[DFT-HSE06] Mg3ZnS4 in Fmm2: hole mass (harmonic mean over directions) = 0.611 m_e
[DFT-PBEsol] Al5Cu2Ni2Co in P4mm, Pb on the Al site (next to 6 Al, 4 Co and 4 Cu), 1 out of 20 (remark: doubtful): net spin moment of the cell = 2.103 μB